First-principles data

r2SCAN+rVV10 run on tetragonal CdCl5CsRb2 (I4/mcm) finished: volume per atom = 31.6 A^3/atom
r2SCAN+rVV10 run on Cs2Bi3 (Fmmm) finished: L* value = 63, redness (a*) = 0.00, b* = 0.00, C*ab = 0.00
DFT (r2SCAN) run on monoclinic B2BaO5Sr (P2_1/c) finished: volume per atom = 14.7 A^3/atom
r2SCAN+rVV10 run on monoclinic KHSO5·H2O (C2/c) finished: in-plane electron effective mass = 4.0 m0, density of states effective mass for electrons = 4.9 m0, effective DOS Nc (T = 300 K) = 2.7e+20 cm⁻³, spacing of the two lowest CBs = 0.08 eV, hole mass = 25 m0, hole mass mh along the layers = 24 m0
r2SCAN+rVV10 run on triclinic C11H8Cl2CuN2O (P-1) finished: volume per atom = 10.9 A^3/atom
DFT (r2SCAN) run on rhombohedral Co3Hf2Sn2 (R3m) finished: Sn 5p electron count per atom (filled states) = 3.1, band center ε_5p − EF of occupied Sn states = -3.55 eV
DFT (r2SCAN) run on Ca2Zr7O16 (R-3) finished: density of states effective mass for electrons = 9.9 m0, effective DOS Nc (T = 300 K) = 7.8e+20 cm⁻³, spacing of the two lowest CBs = 0.10 eV, hole mass = 3.9 m0, hole density-of-states effective mass = 4.4 m0, effective density of states at the valence band edge at 300 K = 2.3e+20 cm⁻³
r2SCAN shifted to the HSE06 gap run on tetragonal FLaS2Sr (P4/nmm) finished: long-wavelength limit of the optical refractive index n∞ = 2.18, electronic contribution to the dielectric constant = 4.75, refractive index at 589 nm = 2.27, double refraction at long wavelengths = 0.094, optical birefringence at 589 nm = 0.131, direct absorption edge (α = 1 μm⁻¹) = 2.87 eV
r2SCAN+U run on trigonal AgCl6KU (P-31c) finished: volume magnetization μ0M = 0.081 T
DFT (r2SCAN) run on triclinic Cr13Mn2S20 (P-1) finished: mean Bader atomic volume of manganese = 10.8 Å3, mean Bader atomic volume of chromium = 9.8 Å3, mean Bader atomic volume of sulfur = 22.4 Å3
DFT (r2SCAN) run on tetragonal Ga2Ti2Zr (P4/mbm) finished: volume per atom = 17.5 A^3/atom
DFT (r2SCAN) run on orthorhombic Ag2Ca2Sn3 (Cmcm) finished: DOS at EF with SOC = 0.35 per eV per atom